According to r2SCAN+U, MnGe(BO3)2 (R-3) has a Mn root mean square displacement (1D RMSD) at 0 K of 0.043 Å, a Ge root mean square displacement (1D RMSD) at 0 K of 0.033 Å, a B root mean square displacement (1D RMSD) at 0 K of 0.050 Å and an O root mean square displacement (1D RMSD) at 0 K of 0.051 Å. At the r2SCAN+U level, LiFeGe2O6 (C2/c) shows a Li root mean square displacement (1D RMSD) at 0 K of 0.095 Å, a Fe root mean square displacement (1D RMSD) at 0 K of 0.039 Å, a Ge root mean square displacement (1D RMSD) at 0 K of 0.036 Å and an O root mean square displacement (1D RMSD) at 0 K of 0.055 Å. At the r2SCAN+rVV10 level, K3BiTe3 (P213) shows a K root mean square displacement (1D RMSD) at 0 K of 0.068 Å, a Bi root mean square displacement (1D RMSD) at 0 K of 0.042 Å and a Te root mean square displacement (1D RMSD) at 0 K of 0.048 Å. According to r2SCAN+U, double perovskite Ba2MnMoO6 (Fm-3m) has a Ba root mean square displacement (1D RMSD) at 0 K of 0.037 Å, a Mn root mean square displacement (1D RMSD) at 0 K of 0.042 Å, a Mo root mean square displacement (1D RMSD) at 0 K of 0.031 Å and an O root mean square displacement (1D RMSD) at 0 K of 0.062 Å. At the r²SCAN level, tantalum hemicarbide (Pbcn) shows a Ta root mean square displacement (1D RMSD) at 0 K of 0.026 Å and a C root mean square displacement (1D RMSD) at 0 K of 0.048 Å. According to r²SCAN, Ra2ScO3F (I4mm) has a Ra root mean square displacement (1D RMSD) at 0 K of 0.032 Å, a Sc root mean square displacement (1D RMSD) at 0 K of 0.040 Å, an O root mean square displacement (1D RMSD) at 0 K of 0.062 Å and a F root mean square displacement (1D RMSD) at 0 K of 0.071 Å. At the r²SCAN level, Mg6SiO8 (Fm-3m) shows a Mg root mean square displacement (1D RMSD) at 0 K of 0.047 Å, a Si root mean square displacement (1D RMSD) at 0 K of 0.039 Å and an O root mean square displacement (1D RMSD) at 0 K of 0.049 Å. According to r2SCAN+rVV10, Pt2SnS6 (C2/m) has a Pt root mean square displacement (1D RMSD) at 0 K of 0.028 Å, a Sn root mean square displacement (1D RMSD) at 0 K of 0.037 Å and a S root mean square displacement (1D RMSD) at 0 K of 0.047 Å. According to r2SCAN+U, Ca2SnVO6 (P2_1/c) has a Ca root mean square displacement (1D RMSD) at 0 K of 0.048 Å, a Sn root mean square displacement (1D RMSD) at 0 K of 0.029 Å, a V root mean square displacement (1D RMSD) at 0 K of 0.036 Å and an O root mean square displacement (1D RMSD) at 0 K of 0.056 Å. According to r2SCAN+rVV10, BaSn3S6 (P2_1/m) has a Ba root mean square displacement (1D RMSD) at 0 K of 0.040 Å, a Sn root mean square displacement (1D RMSD) at 0 K of 0.042 Å and a S root mean square displacement (1D RMSD) at 0 K of 0.054 Å. According to r²SCAN, Y3Mg2VS8 (R-3m) has an Y root mean square displacement (1D RMSD) at 0 K of 0.042 Å, a Mg root mean square displacement (1D RMSD) at 0 K of 0.059 Å, a V root mean square displacement (1D RMSD) at 0 K of 0.047 Å and a S root mean square displacement (1D RMSD) at 0 K of 0.052 Å. According to r²SCAN, ScPtZn (Cmcm) has a Sc root mean square displacement (1D RMSD) at 0 K of 0.045 Å, a Pt root mean square displacement (1D RMSD) at 0 K of 0.032 Å and a Zn root mean square displacement (1D RMSD) at 0 K of 0.045 Å. At the r²SCAN level, zirconium silicate (I4_1/amd) shows a Zr root mean square displacement (1D RMSD) at 0 K of 0.031 Å, a Si root mean square displacement (1D RMSD) at 0 K of 0.038 Å and an O root mean square displacement (1D RMSD) at 0 K of 0.053 Å. According to r2SCAN+rVV10, SrInAlTe4 (P4/nbm) has a Sr root mean square displacement (1D RMSD) at 0 K of 0.050 Å, an In root mean square displacement (1D RMSD) at 0 K of 0.043 Å, an Al root mean square displacement (1D RMSD) at 0 K of 0.055 Å and a Te root mean square displacement (1D RMSD) at 0 K of 0.042 Å. At the r²SCAN level, MgCd2O3 (P-3m1) shows a Mg root mean square displacement (1D RMSD) at 0 K of 0.052 Å, a Cd root mean square displacement (1D RMSD) at 0 K of 0.035 Å and an O root mean square displacement (1D RMSD) at 0 K of 0.057 Å. At the r²SCAN level, TaPt2 (Cmcm) shows a Ta root mean square displacement (1D RMSD) at 0 K of 0.028 Å and a Pt root mean square displacement (1D RMSD) at 0 K of 0.031 Å. According to r2SCAN+U, GdCrTeO6 (P-31c) has a Gd root mean square displacement (1D RMSD) at 0 K of 0.032 Å, a Cr root mean square displacement (1D RMSD) at 0 K of 0.036 Å, a Te root mean square displacement (1D RMSD) at 0 K of 0.028 Å and an O root mean square displacement (1D RMSD) at 0 K of 0.054 Å. According to r²SCAN, half-Heusler TiIrAs has a Ti root mean square displacement (1D RMSD) at 0 K of 0.038 Å, an Ir root mean square displacement (1D RMSD) at 0 K of 0.028 Å and an As root mean square displacement (1D RMSD) at 0 K of 0.036 Å. According to r²SCAN, FeTh2Se5 (C2/c) has a Fe root mean square displacement (1D RMSD) at 0 K of 0.053 Å, a Th root mean square displacement (1D RMSD) at 0 K of 0.032 Å and a Se root mean square displacement (1D RMSD) at 0 K of 0.043 Å. At the r²SCAN level, Gd3CuSiS7 (P63) shows a Gd root mean square displacement (1D RMSD) at 0 K of 0.035 Å, a Cu root mean square displacement (1D RMSD) at 0 K of 0.048 Å, a Si root mean square displacement (1D RMSD) at 0 K of 0.047 Å and a S root mean square displacement (1D RMSD) at 0 K of 0.050 Å. At the r²SCAN level, lanthanum phosphate (Cmcm) shows a La root mean square displacement (1D RMSD) at 0 K of 0.033 Å, a P root mean square displacement (1D RMSD) at 0 K of 0.041 Å and an O root mean square displacement (1D RMSD) at 0 K of 0.061 Å. At the r2SCAN+rVV10 level, MgAs2Te4 (R-3m) shows a Mg root mean square displacement (1D RMSD) at 0 K of 0.064 Å, an As root mean square displacement (1D RMSD) at 0 K of 0.050 Å and a Te root mean square displacement (1D RMSD) at 0 K of 0.040 Å. At the r²SCAN level, V3B2 (P4/mbm) shows a V root mean square displacement (1D RMSD) at 0 K of 0.034 Å and a B root mean square displacement (1D RMSD) at 0 K of 0.053 Å. At the r²SCAN level, ZnV2S4 (Ima2) shows a Zn root mean square displacement (1D RMSD) at 0 K of 0.045 Å, a V root mean square displacement (1D RMSD) at 0 K of 0.043 Å and a S root mean square displacement (1D RMSD) at 0 K of 0.048 Å.